Computed values

When N on C's site next to Si on C's site in 4H-SiC (space group P63mc) (4H polytype, charge 0, spin 1/2, on the hexagonal site of C and the quasi-cubic site of C, about Cs symmetry, nucleus: C with 4 Si at 1.85 to 1.89 Å, 1.87 Å from the atom with the most spin, mean of 2 alike) is calculated with HSE06 hybrid DFT (remark: this charge is never the stable one), the isotropic ¹³C hyperfine coupling a is 25.4 MHz, the axial ¹³C hyperfine coupling b (A∥ = a + 2b) is 2.35 MHz, the net spin on the atom (in its Voronoi cell) is 0.034 electrons, the net s spin on the atom (in its PAW sphere) is 0.004 electrons and the net p spin on the atom (in its PAW sphere) is 0.009 electrons. When Os on C's site in C (space group Fd-3m) (charge +1, spin 1/2, about D2d symmetry, nucleus: C with 4 C at 1.54 to 1.56 Å, 2.97 Å from the atom with the most spin, mean of 4 alike) is calculated with HSE06 hybrid DFT, the isotropic ¹³C hyperfine coupling a is -1.07 MHz, the axial ¹³C hyperfine coupling b (A∥ = a + 2b) is 0.73 MHz, the net spin on the atom (in its Voronoi cell) is 0.001 electrons and the net p spin on the atom (in its PAW sphere) is -0.001 electrons.